Simulation summary

[r²SCAN] nickel monosilicide (space group Pnma, no. 62), MnP-type structure, axes b < a < c, in uniaxial strain normal to (001), lateral lattice held (remark: the structure may change to another form before the highest stress; past the first instability in r2SCAN): lowest phonon frequency at 21% tensile strain (small-supercell wavevectors, translational modes excluded, negative if imaginary) = -2.39 THz, lowest phonon frequency at 30% tensile strain (small-supercell wavevectors, translational modes excluded, negative if imaginary) = -2.10 THz
[LC-ωPBE-D3(BJ)/SMD//B3LYP-D4] aqueous cleavage of the Si-O bond of Si(NH2)3-OSiH3 (a cluster model of silicon oxynitride) by HO2⁻ (keeping its O-O bond), 3 further explicit waters, etchant at 1 mol/L, associative path (remark: this method missed its lab check; probably overstates the barrier, as another protonated group would leave first): Gibbs free energy of activation ΔG‡ at 25 °C for the greatest climb from the reactants or any previously reached minimum = 69.2 kJ/mol, log10(k_Eyring/s⁻¹) per bond at 25 °C with 1 mol/L etchant = 0.7
[ωB97X-D3(BJ)] the transition state of the gas-phase ligand exchange GeH4 + Al(C2H5)3 → GeH3CH2CH3 + AlH(C2H5)2, singlet path: d(Al–H) of the forming bond = 1.66 Å, Mayer's bond order for the nascent aluminum-hydrogen bond = 0.53
[HSE06 ΔSCF on r²SCAN geometries] amorphous In-Ga oxide (In:Ga = 2:1), In atom (with a share of the trapped electrons; neighbours O at 2.17, 2.23, 2.23 and 2.28 Å; nearest metal In at 3.07 Å; 5.59 Å from the defect) at interstitial H (charge -1; as a hydroxyl; nearest metals In at 2.6 Å, In at 2.6 Å, Ga at 2.8 Å, Ga at 2.9 Å and In at 2.9 Å) (remark: not checked against measurements; a learned potential made the glass; it may ionize in a larger cell; metals trap two of the electrons, and in HSE06 such forms are almost never as stable as charge +1; includes a lasting rearrangement of the glass; without the cell's charged background, about 0.2 eV higher per unit of positive charge): ΔE_B(In 3d) with respect to the pristine-film In average = -0.66 eV
[ωB97M-V/C-PCM//B3LYP-D4] the aqueous cleavage of the Ti-O bond of Ti(OH)3-OSi(OH)3 (a cluster model of a silicate of Ti) by HF2⁻, 3 further explicit waters, etchant at 1 mol/L, a path on which the metal first binds the new group (remark: this method missed its lab check; the metal has fewer neighbors than in many solids, so may react far more easily than its film; the metal may hold too few waters; ωB97M-V's barriers on metals are below measured ones; forms with a further bridge, which can be much lower, were left out): Gibbs free energy of activation ΔG‡ at 25 °C for the greatest climb from the reactants or any previously reached minimum = 37.3 kJ/mol, log10(k_Eyring/s⁻¹) per bond at 25 °C with 1 mol/L etchant = 6.3
[r²SCAN+rVV10] silicon-rich amorphous SiN:H containing 13 at.% hydrogen (modeled as Si₅₂N₅₆H₁₆), reaction Si-Si + HCl → Si-Cl + H-Si of one molecule with one Si-Si bond, at one 2.43 Å bond picked for a low transition state, with the attacked Si bonded to 3 N and 1 Si, and the leaving Si to 1 H, 2 N and 1 Si at angles of 106°, 110° and 117° to the bond, at the transition state (remark: the glass is a bond-switching model; the highest of 2 saddles; the attacked bond doesn't fully break; a higher saddle may lie on the way): Bader atomic charge Q of the attacked silicon centre = 2.64 e, Bader charge of the leaving silicon = 2.63 e, partial charge (Bader) on the molecule's Cl = -0.60 e, partial charge (Bader) on the transferred H = -0.33 e
[r²SCAN ΔSCF on r²SCAN+rVV10 geometries] HfO₂(001) (monoclinic, clean surface), surface Hf atom (bonded to 4 O, and to N of the adsorbate; 0.7 Å below the adsorbate-free surface's top heavy atom) beside intact adsorbed SiMe2(NMe2)2, coverage 0.95 per nm² (remark: its lab check passed, but had no case like this; the surface is metastable, as it has a lower form; its calibration, in a metal, may not carry over; a bond of the surface opens; less sure for a transition metal in a compound): binding energy E_b of the hafnium 4f7/2 level with respect to the vacuum level of the surface without adsorbates (calibrated to one measured line) = 22.25 eV
[HSE06 on r²SCAN geometries] a-InGaZnO (In:Ga:Zn = 5:1:6), In atom (bonded to 6 O; 3.36 Å from the defect) at interstitial H (charge -1; as H on metal; nearest metals Zn at 1.6 Å, Zn at 1.7 Å, In at 3.1 Å, In at 3.4 Å and Zn at 3.4 Å) (remark: such values missed their lab check, which had only other elements; a learned potential made the glass; usually not the lowest form at this charge; includes a lasting rearrangement of the glass): QCC C_Q for In-115 = -199 MHz
[PBE0-D3(BJ) on r²SCAN+rVV10 geometries] non-crystalline HfAl₂O₅, reaction Hf-O + H2 → Hf-H + H-O of one molecule with one Hf-O bond, at one 2.07 Å bond picked for a low product, with the attacked Hf bonded to 7 O, and the leaving O to 2 Al and 1 Hf at angles of 103° and 104° to the bond (remark: the same calculation in r2SCAN+rVV10 missed its lab check on reaction energies; a learned potential made the glass; other bonds change too; the search is unsure in glasses with a metal; the attacked bond doesn't fully break): reaction energy ΔE referenced to the isolated molecule and the bare glass, negative if favorable = 0.25 eV
[HSE] interstitial Si near the interface of SiO2 on Si(001) (model 3), 2.3 Å into the amorphous SiO2 from interface 1, bonded to 2 O + 2 Si at charge +2, bonded to 3 Si at charge -2 (remark: one site in one model; a metastable level; includes a wider rearrangement of the stack; the defect moves or rebonds away from this site; its depth differs with its charge; this method missed its lab check): ε(+2/+1) − E_VBM, Si = 0.13 eV, CTL (+2/+1) depth below the Si CBM = 0.99 eV, thermodynamic transition level ε(+2/+1) relative to the valence band maximum of amorphous SiO₂ = 3.58 eV, E_C − E_t (+2/+1, a-SiO₂) = 3.89 eV
[ωB97M-V//ωB97X-D3(BJ)] the gas-phase reaction MoH2Cp2 + cyclo[CH2SiH2CH2SiH2] → MoH(CH2SiH2CH2SiH3)Cp2, second reactant: a molecular model of a carbosilane ring of two Si; surface modeled: a low-k organosilicate (remark: not checked against measurements): 298 K reaction enthalpy = -20.9 kJ/mol, reaction free energy ΔG at 100 °C and 1 bar = 39.0 kJ/mol, reaction free energy ΔG at 200 °C and 1 bar = 56.0 kJ/mol, reaction free energy ΔG at 300 °C and 1 bar = 73.0 kJ/mol, reaction free energy ΔG at 400 °C and 1 bar = 90.1 kJ/mol
[LAK on r²SCAN geometries] a-InGaZnO (In:Ga:Zn = 2:1:2), O atom (bonded to 1 In, 1 Ga and 2 Zn; 3.73 Å from the defect) (the higher in coupling of 2 such) at an O vacancy (charge +2; the missing O was bonded to 2 In and 1 Zn; nearest metals In at 1.7 Å, In at 2.4 Å, Zn at 2.8 Å, Ga at 3.1 Å and Zn at 3.5 Å) (remark: such values missed their lab check; a learned potential made the glass): ¹⁷O QCC (C_Q) = 2.46 MHz
[r²SCAN] carbon (space group Fd3̄m, no. 227), W_C at a Lomer edge dislocation, Burgers vector 1/2⟨110⟩, line along ⟨110⟩, glide plane (001), core structure: 5/7 ring, one defect per 10.1 Å of line (remark: this method missed its lab check in Si; the crystal between the cell's cores is strongly sheared): dislocation binding energy for a Fermi level 0.05 eV above the valence band maximum, positive if attractive = 8.05 eV, dislocation binding energy for a Fermi level 3.5 eV above the valence band maximum, positive if attractive = 9.46 eV
[r²SCAN] a-InGaZnO (In:Ga:Zn = 1:4:1), In atom (bonded to 5 O; 3.21 Å from the defect) at an O vacancy holding two H (charge +2; as one H on metal and a hydroxyl; the missing O was bonded to 3 Ga; nearest metals Ga at 1.5 Å, Zn at 2.9 Å, Ga at 3.0 Å, Ga at 3.0 Å and Ga at 3.0 Å) (remark: not checked against measurements; a learned potential made the glass; includes a lasting rearrangement of the glass; without the cell's charged background, about 0.2 eV higher per unit of positive charge; with the core hole its sign may differ): initial-state chemical shift of the In 1s binding energy from its mean in the defect-free film = 0.69 eV, ΔE_B(In 1s, initial state) with respect to the same site in the defect-free cell = 0.10 eV
[RPBE on rescaled r²SCAN geometries] copper (space group Fm3̄m, no. 225), cleavage along a (111) plane doped with Ag at Cu sites, 2.01 Ag per nm² or 1 per 9 primitive cells of the plane, neutral cell, cut between atomic planes 2.06 Å apart (remark: not checked against measurements): rigid ΔW_sep per Ag atom (doped minus pure crystal) = -0.37 eV, maximum traction under rigid separation (estimated at the r2SCAN peak-traction opening) = 16.6 GPa, estimated change in peak cohesive stress (σ_max − σ_max,pure)/σ_max,pure at the r2SCAN peak-traction opening = -4.5 %
[GGA-PBEsol] O diffusion along the Σ11 (332)[1-10] symmetric tilt grain boundary in bcc Mo (remark: the same calculation in r2SCAN missed its lab check): excess energy of O on a substitutional site over the most favorable O configuration there = 1.66 eV, excess energy of O on an interstitial site over the most favorable O configuration there = 0.00 eV
[r²SCAN+rVV10] individual Cu atom on the (100) surface of Pt: nearest Pt neighbor distance in the transition-state geometry of the most favorable hop = 2.39 Å, perpendicular height at the transition state for the most favourable hop, referenced to the clean surface's highest atom = 1.88 Å, q_Bader(TS), lowest-barrier hop = 0.36 e, absolute value of the Hirshfeld-projected spin moment on the adatom, easiest-hop TS = 0.00 Bohr magnetons
[HSE06 on r²SCAN geometries] amorphous In-Zn oxide (In:Zn = 2:1), O vacancy holding one H (charge 0; as H on metal; the missing O was bonded to 2 In and 1 Zn; nearest metals In at 2.1 Å, In at 2.2 Å, Zn at 2.8 Å, In at 3.5 Å and Zn at 3.7 Å) (remark: not checked against measurements; a learned potential made the glass; it may ionize in a larger cell; this form is never the stable one in HSE06): rms width of the whole ESR spectrum from In, Ga and H hyperfine coupling = 531.7 mT, standard deviation of the full EPR spectrum due to In, Ga and H hyperfine splittings excluding the largest-contributing nucleus = 27.1 mT, PR_spin (fraction of cell, ≈170 atoms) = 0.026
[rev-vdW-DF2] one H adatom on adsorbate-free anatase TiO₂(101) (remark: not checked against measurements): adsorption energy referenced to the isolated gas-phase atom (negative if bound) = -2.387 eV
[RPBE//rev-vdW-DF2] COH* dissociation into OH* and C* on the Al/Co-terminated CoAl(110) surface (remark: not checked against measurements): reaction energy at infinite separation of the adsorbed species = 0.08 eV
[r²SCAN+rVV10] AlN, layered hexagonal, buckling suppressed by constraint, cation-site dopants Mg (8.33%) and Ti (8.33%), clamped to the wurtzite phase's (0001) plane at +3% biaxial strain, one quasi-random Al40Mg4Ti4N48 cell: effective number of nearest neighbors of N = 4.3, average bond length of N = 1.917 Å
[r²SCAN+rVV10] OH adsorbed on hydroxylated tetragonal SrTiO3(001), SrO-ended, with 3.3 OH that bridge two Sr and 3.3 lattice OH per nm², coverage 0.83 per nm², intact (remark: the real surface's reconstruction is left out; the surface is metastable, as it has a lower form): adsorbate net charge from Bader analysis = -0.46 e, adsorbate-induced shift of the vacuum level = 0.31 eV, absolute value of the Hirshfeld magnetic moment on the adsorbate = 0.47 Bohr magnetons
[LAK with a full core hole on r²SCAN geometries] a-InGaZnO (In:Ga:Zn = 1:3:6), O atom (neighbours Zn at 1.95 Å (which has 4 O), Zn at 1.96 Å (4 O), Zn at 2.01 Å (4 O), Zn at 2.11 Å (4 O); 2.0 Å from the defect) at an O vacancy (charge +2; the missing O was bonded to 1 Ga and 3 Zn; nearest metals Zn at 2.0 Å, Zn at 2.1 Å, Zn at 2.1 Å, Ga at 2.5 Å and Zn at 3.2 Å), 1 eV broadening, energy scale calibrated to ZnO's measured peak (remark: not checked against measurements; a learned potential made the glass): O K-edge XAS peak cross-section (1st of 4 peaks) = 1.08 Mb, peak absorption cross section at the oxygen K edge (2nd peak out of 4) = 0.77 Mb, O K-edge XAS peak height (absolute cross section, 3rd of 4 peaks) = 0.56 Mb, O K-edge XAS peak cross-section (peak 4 of 4) = 0.45 Mb
[unimolecular rate theory on CCSD(T)//PBE0-D3(BJ)] gaseous CuI, 10 Pa in 100 Pa of N2 (remark: the same calculation in ωB97M-V missed its lab check on main-group rates; the vapour is mostly oligomers, which may decompose faster; faster routes may be missing; the program warned about an electronic state): upper-limit log10 rate (s⁻¹) of monomer-mediated one-step unimolecular decomposition, all channels, at 100 °C = -46.4, upper-limit log10 rate (s⁻¹) of monomer-mediated one-step unimolecular decomposition, all channels, at 200 °C = -33.5, upper-limit log10 rate (s⁻¹) of monomer-mediated one-step unimolecular decomposition, all channels, at 300 °C = -25.1, upper-limit log10 rate (s⁻¹) of monomer-mediated one-step unimolecular decomposition, all channels, at 400 °C = -19.2